DFT results

| Formula | Symmetry | Functional | Result |
|---|---|---|---|
| Ba2BeNpS5 | No. 36 | r²SCAN+rVV10 | occupied S 3p band center relative to the valence band maximum -1.83 eV |
| Sr3In2Bi3 | No. 63 | r²SCAN+rVV10 | PDOS(E_F) of strontium 4d orbitals per eV per atom of Sr 0.17; PDOS(E_F) of indium 5s orbitals per eV per atom of In 0.046; PDOS(E_F) of indium 5p orbitals per eV per atom of In 0.17; PDOS(E_F) of bismuth 6s orbitals per eV per atom of Bi 0.021; PDOS(E_F) of bismuth 6p orbitals per eV per atom of Bi 0.20 |
| Ti4C | No. 166 | DFT (r2SCAN) | volume per atom 15.1 Å^3/atom |
| Cr2SnTeO8 | No. 65 | hybrid DFT (HSE06) | computed lowest direct bandgap 2.80 eV; computed band gap with SOC 2.75 eV |
| ScRuP | No. 189 | DFT (r2SCAN) | absolute value of eQV_zz/h at the ruthenium nucleus 16.0 MHz; Ru NQR frequency ν_NQR (highest line) 4.79 MHz |
| NaGa(CO3)2 | R-3 | DFT (r2SCAN) | enthalpy of formation -1.77 eV per atom |
| Rb2RuBr2F4 | No. 2 | r²SCAN shifted to the HSE06 gap | computed energy difference ΔE (absorption onset minus band gap) 0.07 eV; direct-transition absorption onset at α = 10 × 10⁴ cm⁻¹ 3.32 eV; direct optical absorption coefficient α at λ = 589 nm 0.00 per μm; ideal solar cell efficiency η (thickness L = 0.5 μm, direct absorption) 5.2 % |
| CaYPt2In4 | No. 38 | DFT (r2SCAN) | PDOS(E_F) of calcium 3d orbitals per eV per atom of Ca 0.32; PDOS(E_F) of yttrium 4d orbitals per eV per atom of Y 0.74; PDOS(E_F) of platinum 5d orbitals per eV per atom of Pt 0.17; PDOS(E_F) of indium 5s orbitals per eV per atom of In 0.047; PDOS(E_F) of indium 5p orbitals per eV per atom of In 0.38 |
| C10H10FN2O2V | No. 15 | r²SCAN+rVV10 | volume per atom 9.6 Å^3/atom |
| YMgCuAg | F-43m | DFT (r2SCAN) | ε_2^inter(3 eV) 9.1; ε_2^inter(5 eV) 5.8 |
| chalcopyrite ZnSnAs2 | I-42d | r²SCAN+rVV10 | electron band mass 0.04 m₀ |
| TlBaTeBr | No. 166 | r²SCAN+rVV10 | hole eff. mass (ab plane) 3.6 m₀; hole eff. mass (c direction) 3.0 m₀ |